{"compound": "amorphous indium zinc oxide with an atomic In:Zn ratio of 1:2", "system": "O atom (bonded to 1 In and 3 Zn; 2.56 Å from the defect) at an O vacancy holding two H (charge 0; as two H on metals; the missing O was bonded to 2 In and 1 Zn; nearest metals Zn at 1.8 Å, In at 1.9 Å, In at 2.4 Å, In at 3.1 Å and Zn at 3.6 Å)", "method": "HSE06 on r2SCAN geometries", "remark": "such values missed their lab check; a learned potential made the glass; the sign means little, as η is near 1", "C_Q (e²qQ/h) of ¹⁷O [MHz]": -1.48}
{"compound": "insertion reaction SiH(CH3)3 + SiF2 → CH3Si(CH3)2SiHF2 in the gas phase", "method": "r2SCAN-D4//ωB97X-D3(BJ)", "remark": "the same calculation in ωB97M-V missed its lab check on activation energies", "enthalpy barrier at 298 K with respect to the free reactants on the singlet potential energy surface [kJ mol⁻¹]": 64.5}
{"compound": "wet-etch step in which aqueous OH⁻ breaks the Ge-Si bond of the SiGe cluster model GeH2(SiH3)-SiH3", "system": "direct mechanism with no adduct intermediate, 4 additional explicit waters, etchant concentration 1 mol/L", "method": "ωB97M-V/C-PCM//B3LYP-D4", "remark": "this method missed its lab check; the change with temperature is unreliable; ωB97M-V's barriers for Ge and SiGe are far above those from measured etch rates", "log10 k (Eyring, per bond, k in s⁻¹, 80 °C, 1 M etchant)": -6.4}
{"compound": "clean GaN(10-10), strained by +1.5% in its plane", "system": "reaction NH3(g) → NH2* + H* (dissociative adsorption; NH2 goes to the Ga atom and H to the N atom) at two bonded surface atoms (bare Ga and bare N), 1.35 nm² cell", "method": "RPBE//r2SCAN+rVV10", "remark": "not checked against measurements", "ΔE_ads before reaction (negative if bound) [eV]": -1.01, "reaction energy from separated reactants to product [eV]": -1.36}
{"compound": "solid Fe(C5H4tBu)(P5)", "system": "crystalline molecular solid, Pnma symmetry, primitive-cell Z = 12", "method": "r2SCAN-D4//rev-vdW-DF2", "remark": "the same calculation in rev-vdW-DF2 missed its lab check on differences between like compounds", "static-lattice sublimation energy [kJ mol⁻¹]": 103.0, "subl. enthalpy (298 K, ΔE_static − 2RT approximation) [kJ mol⁻¹]": 98.0, "D4 contribution to ΔE_sub (static) [kJ mol⁻¹]": 69.8}
{"compound": "pristine (0001) face of the α polymorph of Al2O3", "system": "ordered monolayer of the carboxylic acid C8H8O2 (R-COOH → RCOO* + H*, R = benzyl, H* on a surface anion), 2.56 molecules/nm², 1 per cell", "method": "rev-vdW-DF2", "average number of bonds between adsorbate and surface, Nb [per molecule]": 2, "O_ads–Al_surf bond distance [Å]": 1.83, "C_ads–Al_surf bond distance [Å]": 2.37}
{"compound": "HfZrO4", "space_group": "Pc", "system": "C-on-O substitution paired with a Ti-on-Hf substitution, polar orthorhombic phase, Hf and Zr in alternate (001) planes, charge -2, on the O site with 2 Hf at 2.12 to 2.24 Å and 2 Zr at 2.15 to 2.26 Å, atom: Ti with 1 C at 1.88 Å and 6 O at 2.03 to 2.40 Å, part of the defect", "method": "PBEsol ΔSCF on r2SCAN geometries", "remark": "such values missed their lab check, which had only other elements", "ΔEB(Ti 2p) relative to Ti_Hf (q = 0) [eV]": -2.05}
{"compound": "zinc-blende SiGe", "space_group": "F-43m", "system": "Zn on Si's site, an ordered alloy, charge 0, spin 1, about C3v symmetry, nucleus: Ge with 3 Si at 2.37 to 2.40 Å and 1 Zn at 2.46 Å, with the most spin, mean of 3 alike", "method": "PBEsol on HSE06 geometries", "remark": "probably depends on the cell's size; the isotropic part lacks core polarization", "⁷³Ge isotropic HF parameter a [MHz]": -7.72, "⁷³Ge axial hyperfine parameter b (defined by A∥ = a + 2b) [MHz]": -2.75}
{"compound": "amorphous indium gallium oxide with an atomic In:Ga ratio of 1:5", "system": "Ga atom (neighbours O at 1.88, 1.91, 1.94, 1.95 and 2.04 Å; nearest metal Ga at 3.13 Å), melt-quench model no. 3, without defects", "method": "r2SCAN ΔSCF", "remark": "not checked against measurements; a learned potential made the glass", "Ga 2p core-level shift (CLS) from the mean Ga binding energy in the pristine film [eV]": -0.01}
{"compound": "amorphous gallium zinc oxide with an atomic Ga:Zn ratio of 1:1", "system": "O atom (bonded to 1 Ga and 2 Zn; 3.28 Å from the defect) at an O vacancy holding one H (charge +1; as H on metal; the missing O was bonded to 1 Ga and 3 Zn; nearest metals Zn at 1.9 Å, Zn at 1.9 Å, Ga at 2.0 Å, Zn at 2.4 Å and Zn at 3.7 Å)", "method": "LAK on r2SCAN geometries", "remark": "such values missed their lab check; a learned potential made the glass", "C_Q (e²qQ/h) of ¹⁷O [MHz]": 2.47}
{"compound": "HfB2", "space_group": "P6/mmm", "system": "Nb diffusion via vacancies, substituting for Hf, as a complex with a vacant Hf site", "method": "PBEsol on r2SCAN geometries", "remark": "not checked against measurements; activation energies built on it missed their lab check", "Em in the (001) plane [eV]": 7.24, "upper-bound activation energy for migration in three dimensions [eV]": 9.15, "highest saddle-point energy for solute jumps, relative to the most stable solute–vacancy pair [eV]": 7.24}
{"compound": "Ir", "space_group": "Fm-3m", "system": "randomly placed In atoms on Ir sites, 2.9 per 100 lattice sites", "method": "DFT-PBEsol", "root mean square deviation (RMSD) of atomic positions from the lattice sites [Å]": 0.04, "ε_max, largest principal strain against the volume-matched perfect crystal, in any cell, ±2 pp [%]": 0.1}
{"compound": "*Mo(NH3)(CO)5 → *Mo(CO)5 + *NH3 on β-Mo2N(001) (Mo/N-terminated)", "method": "optB88-vdW//rev-vdW-DF2", "remark": "this method puts whole depositions too far uphill; the program warned about an electronic state", "reaction energy with each species adsorbed separately [eV]": -0.83}
{"compound": "interstitial Sn in amorphous Zr2Al2O7", "system": "defect charge +2, ensemble average over cells", "method": "DFT-r2SCAN", "remark": "not checked against measurements; a learned potential made the glass; a lower path may be missing", "Em for migration 10 Å away from the lowest-energy site [eV]": 4.26}
{"compound": "TMS-functionalized α-cristobalite SiO2(101) with 2.4 O-TMS and 2.4 OH per nm²", "system": "N atom (in a molecule with no bond to the surface; bonded to 2 C and Si; one of 3 alike) of intact adsorbed SiH(NMe2)3, adsorbed at an areal density of 0.61/nm²", "method": "r2SCAN+rVV10", "remark": "one of several forms of this termination", "length of the N–C bond [Å]": 1.45, "length of the N–Si bond [Å]": 1.72, "height above the topmost non-hydrogen atom of the adsorbate-free surface [Å]": 1.7}
{"compound": "bare Rh(111)", "system": "Cl atom (bonded to Nb, and to 2 Rh of the surface; one of 2 alike) of intact adsorbed NbCl5, coverage 1.01 per nm²", "method": "r2SCAN ΔSCF on r2SCAN+rVV10 geometries", "remark": "not checked against measurements; at best metastable, as a reacted form is lower", "ΔEB(Cl 2p3/2) + Φ(adsorbate-free surface), relative to the average over 5 Cl bonded to Nb in gaseous NbCl5 [eV]": -2.09, "initial-state part of the Cl 2p3/2 shift (relative to Cl bonded to Nb in gaseous NbCl5, a mean over 5 such atoms, after adding the adsorbate-free surface's work function) [eV]": 0.54, "final-state (screening) part of the Cl 2p3/2 shift (relative to Cl bonded to Nb in gaseous NbCl5, a mean over 5 such atoms, after adding the adsorbate-free surface's work function) [eV]": -2.63}
{"compound": "amorphous In-Ga-Zn oxide (In:Ga:Zn = 1:1:4)", "system": "H atom (neighbours Zn at 1.67 Å (which has 4 O), Zn at 1.79 Å (4 O), Zn at 2.04 Å (4 O); nearest O at 2.36 and 2.39 Å) at an O vacancy with one H 4.2 Å away (charge -1; as H on metal; the missing O was bonded to 1 In and 3 Zn; the metals nearest to the vacant site are Ga at 1.5 Å, In at 1.8 Å, Zn at 2.5 Å, Zn at 2.6 Å and Zn at 3.3 Å)", "method": "LAK on r2SCAN geometries", "remark": "such values missed their lab check, which had only other elements; a learned potential made the glass; metals trap two of the electrons, and in HSE06 such forms are almost never as stable as charge +1", "²H NMR quadrupolar coupling parameter C_Q [MHz]": 0.053, "asymmetry parameter η of the electric field gradient tensor": 0.36}
{"compound": "cubic diamond (C)", "system": "substitutional Mg paired with substitutional Sn, charge +1, spin 1/2, about Cs symmetry, nucleus: Sn with 6 C at 1.97 to 2.31 Å and 1 Mg at 2.26 Å, part of the defect, 1.99 Å from the atom with the most spin", "method": "DD-PBE0 on HSE06 geometries", "N↑ − N↓ in the atom's Voronoi cell [electrons]": 0.011}
{"compound": "amorphous In2O3", "system": "In atom (bonded to 5 O; to 4 O without the defect; 2.87 Å from the defect) at interstitial H (charge -1; as a hydroxyl; nearest metals In at 2.5 Å, In at 2.7 Å, In at 2.8 Å, In at 2.9 Å and In at 2.9 Å)", "method": "HSE06 on r2SCAN geometries", "remark": "such values missed their lab check, which had only other elements; a learned potential made the glass; it may ionize in a larger cell; metals trap two of the electrons, and in HSE06 such forms are almost never as stable as charge +1; includes a lasting rearrangement of the glass", "¹¹⁵In quadrupolar coupling constant C_Q [MHz]": 348}
{"compound": "saddle point for C migration into the W(100) surface", "system": "between the most stable absorbed states of C at depths ≤ 2.15 Å and 2.15–4.3 Å, at 1.2 atoms/nm²", "method": "rev-vdW-DF2", "C height above the topmost atoms of the clean surface [Å]": -4.55, "distance from the carbon atom to its nearest tungsten neighbor [Å]": 1.99, "q_Bader(C) [e]": -1.36}
{"compound": "Ru(10-10) slab, initially bare, with Cl surface coverage of 8.7 atoms per square nanometre", "system": "removal of one surface atom as Ru(g), in-plane supercell area: 0.92 nm2", "method": "RPBE//r2SCAN+rVV10", "remark": "not checked against measurements; an upper bound; r2SCAN+rVV10's magnetism here may be an artefact", "energy of removal at the most favourable site found, using surface ligands where any are needed [eV]": 6.32}
{"compound": "pristine MgO(100)", "system": "F atom (in FN; bonded to N, and to Mg of the surface) of reacted NF3 (split into FN (on Mg and O) and 2 × F (on Mg)), adsorbed at an areal density of 0.71/nm²", "method": "PBEsol ΔSCF on r2SCAN+rVV10 geometries", "remark": "not checked against measurements; other products may be lower; less sure, as electrons probably drifted into a level that the hole pulls down", "F 1s binding energy shift relative to F bonded to N in gas-phase NF3 [eV]": -5.30}
{"compound": "SiHCl2 adsorbed on Si-terminated CoSi2(111) precovered with 1.3 iPr-amd per nm²", "system": "1.49 nm² cell, iPr-amd: N,N'-diisopropylacetamidinate", "method": "rev-vdW-DF2", "nearest-neighbour Si_ads–Co_surf distance [Å]": 2.25, "minimum Si-Si bond length between adsorbate and surface [Å]": 2.88, "d_Cl–Si of the adsorbed species [Å]": 2.15, "d_Si–H of the adsorbed species [Å]": 1.49}
{"compound": "interstitial-type H defect near the interface of an orthorhombic HfO2(100) layer on non-crystalline Al2O3", "system": "orthorhombic HfO2, 6.3 Å from interface 2, O CN = 1 at q = +1, Hf CN = 2 at q = -1", "method": "DFT-HSE06", "remark": "one site in one model; a metastable level; the H stays a proton, with its electrons on the stack's own atoms; its depth differs with its charge; this method missed its lab check; includes rebonding", "vertical 0 → +1 transition level above the valence band maximum of orthorhombic HfO2 [eV]": 3.86, "structural relaxation energy after vertical charging, q = 0 to q = +1 [eV]": 1.84, "ΔQ (+1/0) [amu^½ Å]": 7.2}